{"compound": "amorphous indium gallium zinc oxide with an atomic ratio of In:Ga:Zn = 3:2:1", "system": "O atom (bonded to 1 In and 2 Ga at 1.83 to 2.13 Å), defect-free, quenched sample 6", "method": "LAK on r2SCAN geometries", "remark": "such values missed their lab check; a learned potential made the glass", "quadrupole coupling C_Q of ¹⁷O [MHz]": 5.32}
{"compound": "amorphous indium gallium oxide with an atomic In:Ga ratio of 1:5", "system": "O atom (bonded to 3 Ga; 3.60 Å from the defect) at interstitial H (charge +1; as a hydroxyl; nearest metals Ga at 2.4 Å, Ga at 2.5 Å, Ga at 2.7 Å, Ga at 2.7 Å and In at 3.5 Å)", "method": "r2SCAN meta-GGA", "remark": "such values missed their lab check; a learned potential made the glass; includes a lasting rearrangement of the glass", "quadrupole coupling C_Q of ¹⁷O [MHz]": 7.04, "field-gradient asymmetry η": 0.42}